Relaxed structures from a DFT study of these cases:
- an O vacancy with 2 N in place of 2 O beside it near the interface of amorphous Al2O3 on amorphous SiO2
- an O vacancy near the interface of amorphous Al2O3 on amorphous SiO2

They can include metastable forms and reference structures, such as a clean host or a free molecule. Learned potentials proposed many of the starting structures, and made any amorphous part.

A periodic cell (Al52N2O145Si35), relaxed in r2SCAN:
234
Lattice="11 0 0 0 11 0 0 0 24.3453" pbc="T T T"
Al 5.255 1.062 0.112
Al 2.3 8.396 0.088
Al 2.373 2.959 0.238
O 0.931 1.971 0.33
O 2.802 6.374 0.286
Si 7.042 7.493 0.288
O 4.093 8.765 0.327
O 3.989 2.238 0.537
Si 8.778 5.199 0.463
Al 5.837 4.908 0.597
O 2.24 10.306 0.609
Al 0.741 0.244 0.745
Al 10.416 2.853 0.819
O 9.344 1.551 1.095
O 7.479 4.4 1.114
O 5.95 6.624 1.196
Al 9.782 7.736 1.304
O 8.027 8.334 1.31
Al 3.715 10.067 1.588
O 5.036 0.217 1.699
O 9.419 6.024 1.738
O 1.845 8.037 1.768
O 2.471 3.669 1.897
Al 2.314 6.351 2.046
O 5.266 4.203 2.096
Al 4.039 2.995 2.238
Al 8.341 1.295 2.437
O 10.832 3.554 2.37
O 0.554 10.944 2.522
O 10.464 8.616 2.599
O 7.378 10.861 2.751
Al 6.962 4.12 2.941
Al 7.348 9.128 2.878
Al 1.212 9.264 2.888
O 6.896 2.283 2.975
O 1.08 5.591 2.992
Al 5.356 6.827 2.96
O 5.74 8.505 3.023
Al 10.238 5.128 3.12
Al 5.804 0.863 3.232
O 3.018 9.944 3.185
O 3.633 6.437 3.306
Al 1.339 3.778 3.409
O 4.277 1.969 3.639
O 8.606 4.165 3.598
Al 0.154 0.894 3.945
O 9.431 1.438 3.86
O 6.321 5.648 3.927
O 1.436 2.077 4.118
O 8.358 8.533 4.158
O 9.942 6.432 4.261
Al 10.142 8.156 4.358
O 2.798 4.062 4.526
O 0.921 8.599 4.524
Al 9.419 3.028 4.713
Al 3.815 10.266 4.728
O 5.483 10.959 4.74
O 10.852 4.135 4.841
Al 3.081 5.73 4.949
Al 3.06 2.28 5.011
O 10.925 10.867 5.412
O 3.473 8.686 5.491
O 2.806 0.457 5.578
Al 9.431 5.663 5.716
Al 6.266 5.942 5.747
Al 1.809 8.214 5.947
Al 7.939 8.292 5.876
O 10.15 2.075 6.129
O 4.435 5.814 6.083
O 6.122 7.801 6.092
O 8.001 10.141 6.129
Al 9.292 0.477 6.203
O 8.798 4.016 6.194
O 7.951 6.446 6.169
O 1.956 6.497 6.187
Al 6.483 0.039 6.305
O 9.817 8.102 6.25
O 7.386 1.59 6.434
Al 1.353 10.984 6.493
O 6.159 4.321 6.673
O 3.634 2.797 6.768
Al 10.729 3.698 6.76
Al 4.625 8.38 6.752
Al 7.472 3.245 7.054
O 10.596 5.623 7.094
O 5.26 10.028 7.069
O 1.409 3.935 7.258
Al 4.455 4.375 7.338
O 1.571 9.409 7.269
O 1.244 1.232 7.713
O 9.638 0.267 7.947
Al 1.458 5.647 7.881
Al 10.073 7.306 7.851
Al 2.319 2.641 7.99
O 3.896 8.486 8.404
O 10.25 3.161 8.496
O 3.235 5.388 8.523
Al 10.709 1.467 8.637
O 0.725 7.385 8.618
O 8.964 8.608 8.713
O 6.97 10.728 8.705
O 7.745 3.59 8.801
Al 5.464 9.628 8.801
O 8.969 6.14 8.905
O 4.864 3.684 9.017
Al 2.199 8.891 8.957
Al 8.625 10.313 9.008
Al 9.318 4.421 9.318
Al 7.917 7.44 9.485
O 6.26 8.118 9.62
O 4.915 0.032 9.734
O 0.786 5.124 9.671
O 2.026 2.563 9.757
Al 6.38 3.746 9.857
O 2.408 10.44 9.916
Al 4.14 5.107 10.086
N 10.955 0.775 10.315
Al 6.566 0.491 10.456
O 5.98 5.321 10.517
Al 0.625 6.729 10.512
Al 1.721 0.98 10.582
O 2.025 7.87 10.553
N 8.332 10.957 10.749
Al 1.396 3.96 10.941
O 9.414 4.247 11.044
O 6.479 2.396 11.052
Al 3.93 10.588 11.075
O 4.156 6.645 11.182
O 7.851 7.07 11.179
Si 9.691 0.608 11.319
Al 5.983 7.026 11.275
O 10.348 7.664 11.278
O 3.189 4.14 11.418
Si 3.132 7.788 11.752
O 3.958 9.106 11.88
O 5.664 0.006 11.952
O 2.92 0.764 11.969
O 1.025 5.574 12.034
O 0.882 2.712 12.147
Si 9.084 7.388 12.216
Si 9.071 4.533 12.592
Si 6.476 2.908 12.669
O 9.82 1.192 12.793
O 7.558 4.047 12.842
O 6.075 7.677 12.909
O 5.118 3.69 13.027
Si 3.525 3.851 13.031
O 9.221 6.045 13.084
O 2.376 7.474 13.139
O 8.575 8.524 13.241
Si 10.817 2.39 13.338
Si 5.937 0.211 13.528
Si 1.647 6.068 13.474
Si 3.074 0.94 13.608
O 6.737 1.633 13.617
O 9.991 3.719 13.616
O 2.98 2.532 13.797
O 2.845 5.037 13.876
Si 7.066 8.442 13.911
O 4.467 0.392 14.173
O 6.704 10.006 14.214
O 1.921 0.092 14.334
O 0.586 6.264 14.651
O 0.229 1.899 14.811
O 7.096 7.728 15.358
Si 0.965 0.655 15.527
Si 10.974 6.47 16.136
O 0.005 10.506 16.087
O 10.466 7.998 16.348
O 9.73 5.474 16.422
O 1.874 1.227 16.714
Si 6.828 7.799 16.949
O 1.131 6.134 17.197
Si 10.646 9.368 17.192
O 5.377 7.159 17.288
O 6.966 9.381 17.411
O 8.155 1.124 17.605
O 1.531 3.6 17.715
O 7.798 6.726 17.674
Si 8.84 5.501 17.787
O 3.077 8.047 17.836
O 8.216 3.979 17.937
O 9.359 9.838 18.027
Si 1.799 2.063 18.085
Si 7.915 10.541 18.117
Si 1.809 5.106 18.231
O 3.396 5.469 18.217
Si 4.15 6.918 18.286
O 0.751 9.145 18.333
Si 8.017 2.482 18.569
O 3.21 1.946 18.872
Si 2.236 8.941 18.872
O 9.772 5.991 19.025
O 2.949 10.368 18.962
O 0.679 1.376 19.067
O 6.514 2.283 19.176
O 7.279 10.782 19.602
O 1.129 5.22 19.706
Si 3.339 0.648 19.841
O 9.051 2.37 19.832
O 4.567 7.136 19.851
Si 6.338 0.996 20.169
O 4.837 0.47 20.303
Si 10.682 5.654 20.33
O 2.268 8.197 20.316
Si 0.714 1.158 20.698
O 2.267 0.815 21.065
O 9.751 4.585 21.105
Si 3.551 7.532 21.068
Si 9.672 3.001 21.207
O 10.692 0.056 21.264
O 0.221 2.536 21.372
O 10.984 6.729 21.467
O 6.675 1.482 21.64
O 3.189 6.253 21.975
O 4.287 8.63 22.004
O 9.841 8.847 22.172
O 8.824 2.549 22.501
Si 9.935 10.402 22.562
Si 10.97 7.794 22.676
O 8.441 10.981 22.792
Si 7.714 1.421 22.863
O 1.467 8.343 22.942
O 2.358 4.119 23.338
Si 4.966 9.213 23.325
O 5 10.793 23.325
Si 3.296 5.415 23.352
O 4.844 4.978 23.583
O 6.396 8.469 23.559
O 7.931 6.318 23.925
O 10.722 10.508 23.947
O 6.828 1.72 24.182
O 9.861 4.224 24.223
O 10.488 7.322 24.15

A periodic cell (Al52N2O145Si35, charge -1, net moment 1 μB), relaxed in r2SCAN:
234
Lattice="11 0 0 0 11 0 0 0 24.3453" pbc="T T T"
Al 5.212 1.089 0.079
Al 2.24 8.403 0.078
Al 2.33 2.998 0.229
O 0.891 2.005 0.323
O 2.739 6.404 0.285
O 4.033 8.782 0.302
Si 7.009 7.538 0.363
O 3.946 2.265 0.532
Si 8.734 5.218 0.517
O 2.185 10.333 0.529
Al 5.789 4.951 0.642
Al 0.684 0.265 0.683
Al 10.37 2.879 0.826
O 9.325 1.558 1.135
O 7.427 4.426 1.146
O 5.899 6.659 1.229
Al 9.739 7.718 1.362
O 8.003 8.342 1.399
Al 3.64 10.111 1.528
O 5.001 0.219 1.651
O 9.394 6.016 1.801
O 1.768 8.063 1.76
O 2.439 3.758 1.857
O 5.228 4.226 2.13
Al 2.265 6.373 2.06
Al 3.982 3.044 2.239
O 10.81 3.597 2.347
O 0.469 10.921 2.45
Al 8.339 1.313 2.495
O 10.383 8.585 2.682
O 7.367 10.873 2.768
Al 1.11 9.249 2.91
O 6.871 2.292 2.959
Al 6.929 4.139 2.978
O 1.034 5.639 3.029
Al 5.334 6.874 3.007
O 5.713 8.552 3.016
Al 7.341 9.14 3.004
O 2.915 10 3.114
Al 5.779 0.877 3.163
Al 10.198 5.128 3.231
O 3.602 6.476 3.301
Al 1.3 3.801 3.406
O 4.258 1.975 3.594
O 8.58 4.127 3.605
Al 0.182 0.938 3.853
O 9.438 1.454 3.921
O 6.323 5.687 3.941
O 1.488 2.068 4
O 8.306 8.541 4.326
O 9.86 6.396 4.408
O 2.794 4.066 4.471
Al 10.063 8.131 4.457
O 0.858 8.594 4.566
Al 3.736 10.373 4.608
O 5.42 10.981 4.666
Al 9.41 3.092 4.775
O 10.924 4.064 4.792
Al 3.074 5.724 4.938
Al 3.075 2.326 4.994
O 0.029 10.943 5.343
O 3.43 8.85 5.451
O 2.826 0.539 5.563
Al 6.201 6.046 5.772
O 5.986 7.918 5.907
O 8.001 10.405 5.926
O 4.421 5.729 6.03
Al 9.328 5.926 5.991
Al 1.822 8.241 5.956
Al 6.449 0.227 6.149
Al 9.417 0.496 6.061
Al 7.819 8.457 6.145
O 10.062 2.151 6.192
O 8.842 4.173 6.236
O 2.011 6.531 6.165
O 7.798 6.598 6.361
O 9.792 8.071 6.407
Al 1.403 0.022 6.494
O 7.129 1.796 6.496
Al 4.649 8.679 6.654
O 3.683 2.829 6.755
Al 10.759 3.795 6.781
O 6.218 4.48 6.78
Al 7.495 3.376 7.112
O 10.693 5.675 7.138
O 1.468 3.983 7.248
O 5.44 10.202 7.161
O 1.633 9.453 7.276
Al 4.525 4.385 7.377
O 1.237 1.304 7.646
O 9.703 0.203 7.788
Al 1.609 5.669 7.917
Al 2.351 2.657 7.956
Al 10.307 7.332 8.02
O 7.527 8.994 8.08
O 4.053 8.485 8.32
O 10.315 3.205 8.534
Al 10.687 1.455 8.606
O 3.363 5.357 8.563
O 1.033 7.358 8.579
Al 5.765 9.292 8.781
Al 8.864 10.057 8.795
O 7.819 3.603 8.858
O 9.03 6.18 8.876
Al 2.349 8.867 8.94
O 4.99 3.66 9.077
O 9.646 8.549 9.172
Al 9.355 4.471 9.361
Al 8.067 7.598 9.459
O 2.168 2.53 9.718
O 0.928 5.134 9.724
O 5.491 10.771 9.742
O 6.273 7.894 9.812
O 2.717 10.476 9.79
Al 6.491 3.693 9.955
N 0.057 0.609 10.171
Al 4.271 5.058 10.153
N 8.353 10.965 10.299
Al 1.799 0.921 10.515
O 2.163 7.9 10.592
Al 6.751 0.562 10.737
O 6.089 5.194 10.723
Al 0.808 6.688 10.666
Al 1.539 3.885 10.913
Al 4.162 10.56 10.965
O 9.377 4.4 11.088
Si 9.791 0.226 11.219
O 6.61 2.382 11.208
O 4.259 6.587 11.229
O 8.052 7.128 11.187
Al 6.157 6.918 11.34
O 3.316 4.062 11.462
O 10.597 7.575 11.546
Si 3.293 7.781 11.775
O 3.067 0.698 11.902
O 4.119 9.108 11.852
O 0.928 2.574 11.982
O 5.736 0.059 12.077
O 1.212 5.499 12.091
O 9.519 1.489 12.28
Si 9.213 7.394 12.305
Si 9.137 4.571 12.666
Si 6.592 2.879 12.841
Si 10.707 2.303 13.037
O 6.183 7.58 12.969
Si 3.611 3.792 13.081
O 7.678 3.998 13.058
O 5.197 3.6 13.176
O 9.215 6.065 13.228
O 2.54 7.445 13.169
O 8.646 8.541 13.313
Si 3.111 0.88 13.547
O 10.207 3.744 13.529
Si 1.808 6.039 13.517
Si 5.962 0.196 13.671
O 6.808 1.586 13.789
O 2.955 2.472 13.751
O 2.986 4.997 13.948
Si 7.14 8.391 13.957
O 1.972 0.004 14.266
O 4.477 0.396 14.251
O 6.692 9.935 14.295
O 10.987 1.54 14.433
O 0.725 6.249 14.683
Si 0.876 0.561 15.328
O 7.165 7.667 15.403
O 0.034 10.394 16.028
Si 0.033 6.427 16.131
O 9.8 5.41 16.41
O 10.457 7.927 16.351
O 1.649 1.366 16.491
Si 6.875 7.726 16.979
Si 10.662 9.308 17.164
O 1.152 6.137 17.25
O 5.432 7.061 17.32
O 6.987 9.309 17.452
O 8.177 1.07 17.575
O 7.861 6.668 17.702
O 1.418 3.608 17.75
Si 8.902 5.439 17.767
O 3.108 7.936 17.809
Si 1.671 2.037 17.944
O 8.254 3.926 17.875
O 9.388 9.805 18.015
Si 7.935 10.494 18.112
O 3.417 5.378 18.23
Si 1.812 5.084 18.266
Si 4.182 6.824 18.29
O 0.779 9.084 18.298
Si 8.031 2.442 18.515
O 3.115 1.87 18.669
Si 2.276 8.88 18.803
O 3.022 10.297 18.777
O 0.591 1.286 18.925
O 9.818 5.89 19.031
O 6.514 2.272 19.091
O 7.266 10.777 19.58
Si 3.306 0.601 19.662
O 9.035 2.347 19.801
O 1.187 5.234 19.764
O 4.578 7.072 19.856
Si 6.312 1.004 20.101
O 4.793 0.521 20.189
O 2.315 8.224 20.289
Si 10.712 5.614 20.359
Si 0.652 1.052 20.554
O 2.21 0.688 20.871
O 9.81 4.521 21.132
Si 3.573 7.53 21.059
O 10.602 10.977 21.126
Si 9.688 2.939 21.175
O 0.228 2.43 21.277
O 10.944 6.707 21.497
O 6.636 1.51 21.571
O 3.171 6.28 21.985
O 4.336 8.618 21.983
O 9.78 8.815 22.174
O 8.839 2.483 22.467
Si 9.87 10.389 22.477
Si 10.922 7.787 22.697
O 8.364 10.947 22.701
Si 7.67 1.404 22.8
O 1.418 8.35 22.925
O 2.323 4.146 23.315
Si 4.943 9.23 23.328
O 4.943 10.813 23.294
Si 3.257 5.443 23.365
O 4.801 5.008 23.62
O 6.381 8.526 23.632
O 10.685 10.598 23.827
O 7.907 6.367 23.994
O 6.791 1.722 24.115
O 9.779 4.235 24.223
O 10.46 7.361 24.195

A periodic cell (Al52N2O145Si35, charge -1, net moment 1 μB), relaxed in r2SCAN:
234
Lattice="11 0 0 0 11 0 0 0 24.3453" pbc="T T T"
Al 5.203 1.073 0.096
Al 2.251 8.397 0.078
Al 2.343 2.99 0.226
O 0.916 1.982 0.315
O 2.74 6.39 0.266
Si 7.026 7.531 0.34
O 4.052 8.753 0.326
O 3.959 2.271 0.535
Si 8.748 5.215 0.456
O 2.218 10.314 0.531
Al 5.804 4.944 0.605
Al 0.721 0.242 0.684
Al 10.387 2.869 0.78
O 9.322 1.564 1.078
O 7.441 4.416 1.081
O 5.921 6.645 1.205
Al 9.747 7.735 1.352
O 8.006 8.337 1.385
Al 3.654 10.071 1.554
O 4.976 0.22 1.671
O 9.414 6.017 1.729
O 2.462 3.773 1.849
O 1.76 8.043 1.754
Al 2.266 6.351 2.034
O 5.252 4.237 2.108
Al 4.004 3.056 2.232
O 10.853 3.595 2.292
Al 8.336 1.298 2.433
O 0.495 10.898 2.445
O 10.383 8.584 2.69
O 7.349 10.873 2.72
Al 6.95 4.141 2.935
Al 1.109 9.215 2.93
O 6.888 2.292 2.956
O 1.04 5.632 3.034
Al 5.341 6.843 2.985
O 5.694 8.529 2.996
Al 7.314 9.143 2.975
Al 10.21 5.124 3.136
O 2.909 9.958 3.132
Al 5.777 0.883 3.166
O 3.601 6.463 3.266
Al 1.304 3.787 3.381
O 8.628 4.127 3.474
O 4.276 2.012 3.607
Al 0.196 0.928 3.828
O 9.46 1.435 3.838
O 6.347 5.678 3.941
O 1.493 2.065 3.992
O 9.801 6.401 4.292
O 8.273 8.58 4.305
O 2.746 4.078 4.476
Al 10.029 8.129 4.466
O 0.846 8.58 4.597
Al 3.723 10.351 4.618
O 5.404 10.942 4.634
Al 9.348 3.028 4.704
O 10.854 4.027 4.785
Al 3.022 5.748 4.9
Al 3.078 2.35 5.001
O 0.073 10.966 5.347
O 3.391 8.861 5.517
O 2.856 0.557 5.565
Al 9.112 5.657 5.689
Al 6.174 6.086 5.79
O 4.399 5.718 5.939
O 7.985 10.498 5.892
O 8.491 4.019 5.979
O 5.977 7.926 5.953
Al 1.768 8.252 6.032
Al 6.401 0.24 6.131
Al 9.469 0.44 6.092
Al 7.839 8.498 6.129
O 9.981 2.141 6.179
O 1.988 6.534 6.181
O 7.831 6.62 6.275
O 9.758 8.237 6.352
Al 1.435 0.081 6.499
O 6.79 1.845 6.541
Al 10.78 3.793 6.73
Al 4.649 8.71 6.683
O 3.614 2.897 6.752
O 10.379 5.56 6.9
O 6.175 4.655 6.974
Al 7.311 3.361 7.1
O 5.448 10.216 7.164
O 1.432 4.08 7.34
Al 4.465 4.447 7.359
O 1.657 9.524 7.353
O 1.246 1.394 7.612
O 9.739 0.157 7.813
Al 10.07 7.142 7.778
Al 2.345 2.736 8.036
Al 1.723 5.719 7.97
O 7.568 9.022 8.054
O 0.748 7.182 8.385
O 4.098 8.59 8.371
O 10.27 3.22 8.456
O 3.434 5.501 8.497
Al 10.708 1.475 8.583
O 8.904 6.059 8.842
Al 5.847 9.329 8.783
Al 8.958 9.963 8.845
O 7.694 3.499 8.861
Al 2.539 9.278 8.943
O 4.787 3.611 9.079
O 9.642 8.376 9.154
Al 9.217 4.357 9.32
Al 8.068 7.499 9.517
O 2.035 2.671 9.786
O 6.322 7.919 9.827
O 2.794 10.793 9.816
O 5.513 10.775 9.76
Al 6.312 3.652 9.905
O 1.19 5.339 9.924
N 0.079 0.566 10.124
Al 4.15 5.087 10.148
Al 0.619 7.028 10.205
O 2.057 8.142 10.315
N 8.365 10.811 10.372
Al 6.775 0.52 10.743
Al 1.738 1.12 10.705
O 5.956 5.189 10.661
Si 9.641 0.782 10.974
O 9.594 4.331 11.003
Al 4.189 10.67 11.034
O 6.485 2.337 11.146
Al 1.459 3.97 11.102
O 4.153 6.692 11.081
O 8.034 6.954 11.223
Al 6.084 6.911 11.315
O 3.304 4.121 11.535
O 10.595 7.486 11.521
Si 3.114 7.84 11.583
O 3.92 9.166 11.814
O 3.157 0.826 11.997
O 0.944 2.351 12.034
O 5.763 0.003 12.098
Si 9.231 7.24 12.312
O 1.005 4.969 12.514
O 9.903 0.793 12.604
Si 9.208 4.442 12.559
O 7.635 4.077 12.74
Si 6.587 2.904 12.75
O 2.221 7.335 12.818
O 6.129 7.65 12.912
Si 10.786 2.039 13.183
O 5.221 3.597 13.213
Si 3.643 3.902 13.151
O 9.354 5.901 13.213
O 8.659 8.394 13.309
O 9.949 3.363 13.466
Si 1.741 5.943 13.528
Si 3.212 1.014 13.635
Si 6.061 0.238 13.67
O 6.95 1.616 13.668
O 2.966 2.599 13.856
Si 7.134 8.384 13.92
O 3.145 5.19 13.984
O 2.12 0.067 14.35
O 4.618 0.567 14.301
O 6.786 9.96 14.272
O 0.177 1.639 14.696
O 0.808 6.322 14.786
O 7.102 7.663 15.369
Si 1.055 0.557 15.475
O 0.189 10.362 16.09
Si 0.054 6.449 16.193
O 9.835 5.401 16.443
O 10.432 7.934 16.405
O 1.862 1.279 16.662
Si 6.876 7.737 16.956
Si 10.691 9.309 17.207
O 1.143 6.178 17.348
O 5.435 7.089 17.331
O 7.021 9.319 17.426
O 8.157 1.094 17.584
O 1.52 3.619 17.739
O 7.867 6.673 17.663
Si 8.904 5.446 17.779
O 3.14 8.018 17.843
O 8.243 3.937 17.91
O 9.414 9.866 18.009
Si 1.781 2.068 18.05
Si 7.946 10.511 18.107
Si 1.827 5.097 18.312
O 3.42 5.44 18.29
Si 4.194 6.88 18.314
O 0.758 9.047 18.378
Si 8.022 2.45 18.546
O 3.189 1.935 18.847
Si 2.267 8.903 18.858
O 2.94 10.355 18.887
O 0.659 1.362 19.018
O 6.512 2.258 19.141
O 9.799 5.916 19.052
O 7.287 10.763 19.585
Si 3.323 0.621 19.79
O 9.038 2.341 19.825
O 1.155 5.167 19.796
O 4.616 7.12 19.875
Si 6.328 0.973 20.134
O 4.825 0.442 20.25
O 2.317 8.198 20.318
Si 10.69 5.604 20.375
Si 0.687 1.112 20.643
O 2.238 0.751 21.008
O 9.75 4.536 21.14
Si 3.587 7.524 21.074
O 10.634 0.019 21.172
Si 9.664 2.952 21.206
O 0.212 2.478 21.357
O 10.956 6.689 21.513
O 6.644 1.473 21.608
O 3.182 6.252 21.965
O 4.324 8.609 22.015
O 9.815 8.826 22.137
O 8.814 2.49 22.494
Si 9.895 10.389 22.495
Si 10.943 7.796 22.685
O 8.39 10.939 22.737
Si 7.676 1.385 22.837
O 1.444 8.344 22.917
O 2.322 4.129 23.307
Si 3.258 5.426 23.348
Si 4.946 9.221 23.348
O 4.931 10.802 23.314
O 4.802 4.99 23.598
O 6.394 8.532 23.624
O 7.918 6.372 23.946
O 10.703 10.557 23.856
O 6.791 1.69 24.152
O 9.81 4.236 24.181
O 10.468 7.397 24.183

A periodic cell (Al52N2O145Si35, charge -2), relaxed in r2SCAN:
234
Lattice="11 0 0 0 11 0 0 0 24.3453" pbc="T T T"
Al 5.202 1.091 0.075
Al 2.224 8.442 0.094
Al 2.308 2.989 0.227
O 0.865 2 0.307
O 2.731 6.414 0.297
O 4.018 8.8 0.297
Si 6.995 7.545 0.364
O 3.922 2.251 0.509
Si 8.718 5.229 0.508
Al 5.765 4.958 0.638
O 2.178 10.351 0.569
Al 0.667 0.274 0.737
Al 10.349 2.889 0.811
O 9.292 1.57 1.098
O 7.409 4.434 1.126
O 5.885 6.663 1.226
Al 9.731 7.727 1.367
O 7.998 8.355 1.384
O 4.997 0.229 1.647
Al 3.648 10.104 1.563
O 9.379 6.024 1.789
O 1.775 8.087 1.776
O 2.416 3.711 1.862
O 5.206 4.193 2.096
Al 2.264 6.399 2.072
Al 3.964 3.014 2.232
O 10.797 3.616 2.317
Al 8.331 1.332 2.482
O 0.454 10.935 2.503
O 10.385 8.592 2.68
O 7.364 10.887 2.766
O 6.851 2.296 2.946
O 5.69 8.598 2.93
Al 1.106 9.265 2.936
Al 6.916 4.136 2.956
O 1.038 5.637 3.01
Al 5.325 6.915 3.023
Al 7.332 9.154 2.995
O 2.92 10.007 3.145
Al 5.772 0.878 3.17
Al 10.19 5.131 3.22
O 3.596 6.491 3.316
Al 1.279 3.789 3.4
O 4.23 1.955 3.597
O 8.564 4.135 3.591
Al 0.127 0.923 3.94
O 9.428 1.504 3.878
O 6.288 5.662 3.879
O 1.447 2.058 4.026
O 8.281 8.527 4.306
O 9.875 6.403 4.384
O 2.777 4.056 4.465
Al 10.038 8.142 4.46
O 0.841 8.619 4.587
Al 3.729 10.382 4.653
O 5.422 10.994 4.68
Al 9.41 3.103 4.763
O 10.922 4.078 4.76
Al 3.058 5.71 4.946
Al 3.035 2.313 4.997
O 10.924 10.932 5.43
O 3.419 8.858 5.48
O 2.772 0.529 5.577
Al 6.175 5.975 5.702
O 5.913 7.844 5.707
O 4.407 5.675 6.036
Al 9.346 5.968 5.989
Al 1.818 8.247 5.967
O 8.006 10.317 5.99
Al 6.485 0.174 6.158
Al 9.292 0.545 6.239
O 10.091 2.165 6.176
O 8.871 4.184 6.227
O 2.007 6.535 6.169
Al 7.754 8.379 6.157
O 7.752 6.516 6.253
O 9.761 7.976 6.381
Al 1.343 0.016 6.518
O 7.331 1.714 6.461
Al 4.692 8.619 6.629
O 6.196 4.349 6.666
O 3.67 2.789 6.757
Al 10.754 3.813 6.77
Al 7.537 3.355 7.08
O 5.429 10.181 7.136
O 1.471 3.968 7.238
O 10.704 5.668 7.151
O 1.6 9.445 7.297
Al 4.529 4.338 7.362
O 1.209 1.3 7.67
Al 1.592 5.657 7.923
O 7.279 8.582 7.936
O 9.609 0.361 7.957
Al 2.341 2.639 7.962
Al 10.278 7.365 8.027
O 4.061 8.447 8.292
O 10.311 3.284 8.549
O 3.367 5.336 8.551
O 1.005 7.357 8.605
Al 10.709 1.574 8.679
O 7.814 3.647 8.822
Al 5.781 9.273 8.767
O 9.009 6.265 8.852
Al 2.383 8.856 8.934
O 5.006 3.652 9.061
O 9.602 8.652 9.085
Al 9.322 4.56 9.339
Al 7.999 7.74 9.403
Al 9.595 10.348 9.397
O 2.093 2.483 9.722
O 0.965 5.131 9.72
O 5.553 10.79 9.722
O 2.731 10.472 9.774
Al 6.505 3.685 9.95
O 6.231 8.062 9.993
Al 4.289 5.072 10.136
N 10.962 0.482 10.184
Al 1.734 0.848 10.546
Al 0.827 6.697 10.636
O 2.191 7.902 10.58
O 6.104 5.214 10.682
N 8.445 10.793 10.719
Al 6.838 0.49 10.778
Al 1.556 3.879 10.909
Al 4.197 10.58 10.945
O 9.361 4.469 11.064
O 8.063 7.153 11.137
O 6.668 2.38 11.198
O 4.266 6.579 11.241
O 3.338 4.048 11.43
Al 6.18 6.935 11.356
O 10.598 7.587 11.489
Si 9.877 0.146 11.754
Si 3.317 7.793 11.771
O 3.036 0.673 11.895
O 4.121 9.13 11.853
O 0.947 2.564 11.974
O 5.685 0.117 12.067
O 1.24 5.517 12.075
O 9.485 1.722 12.3
Si 9.209 7.43 12.257
Si 9.161 4.614 12.651
Si 6.646 2.871 12.825
Si 3.657 3.796 13.048
O 6.188 7.522 13.012
Si 10.732 2.4 13.067
O 5.245 3.615 13.132
O 7.736 3.982 13.093
O 9.201 6.113 13.203
O 2.559 7.46 13.167
O 8.635 8.546 13.3
Si 3.098 0.882 13.533
O 10.315 3.888 13.504
Si 1.839 6.046 13.499
Si 5.934 0.199 13.658
O 3 2.481 13.726
O 6.796 1.58 13.795
O 3.024 5.001 13.915
Si 7.144 8.386 13.951
O 1.942 0.052 14.276
O 4.452 0.379 14.256
O 6.66 9.925 14.265
O 0.008 1.695 14.505
O 0.77 6.253 14.686
Si 0.851 0.618 15.327
O 7.189 7.698 15.422
O 10.982 10.457 16.015
Si 0.059 6.447 16.117
O 10.498 7.954 16.337
O 9.813 5.445 16.407
O 1.654 1.349 16.529
Si 6.885 7.744 16.988
Si 10.671 9.345 17.139
O 1.157 6.145 17.259
O 5.443 7.076 17.34
O 6.989 9.326 17.474
O 8.203 1.081 17.586
O 7.869 6.682 17.715
O 1.424 3.61 17.772
Si 8.921 5.463 17.766
O 3.115 7.951 17.809
O 8.287 3.941 17.881
Si 1.679 2.038 17.966
O 9.396 9.8 18.019
Si 7.951 10.505 18.12
O 3.422 5.39 18.232
Si 1.817 5.092 18.272
Si 4.184 6.838 18.296
O 0.806 9.149 18.265
Si 8.06 2.457 18.519
O 3.124 1.88 18.692
Si 2.284 8.901 18.8
O 3.061 10.3 18.819
O 0.608 1.29 18.963
O 9.833 5.913 19.034
O 6.541 2.292 19.093
O 7.288 10.795 19.59
Si 3.327 0.617 19.688
O 9.059 2.357 19.809
O 1.196 5.246 19.773
O 4.562 7.081 19.868
Si 6.338 1.027 20.108
O 4.818 0.555 20.206
O 2.292 8.225 20.28
Si 10.721 5.629 20.365
Si 0.677 1.071 20.593
O 2.236 0.709 20.903
O 9.812 4.536 21.13
Si 3.547 7.539 21.065
O 10.634 0.006 21.191
Si 9.704 2.954 21.186
O 0.25 2.461 21.292
O 10.949 6.72 21.505
O 6.669 1.535 21.573
O 3.143 6.291 21.992
O 4.312 8.632 21.98
O 9.785 8.83 22.178
O 8.861 2.488 22.477
Si 9.88 10.396 22.522
Si 10.925 7.801 22.706
O 8.373 10.96 22.728
Si 7.683 1.419 22.819
O 1.42 8.371 22.929
O 2.304 4.156 23.326
Si 4.931 9.239 23.326
O 4.951 10.821 23.279
Si 3.238 5.454 23.375
O 4.786 5.022 23.607
O 6.364 8.525 23.624
O 10.675 10.564 23.89
O 7.898 6.383 23.984
O 6.777 1.737 24.113
O 9.761 4.249 24.206
O 10.466 7.373 24.201
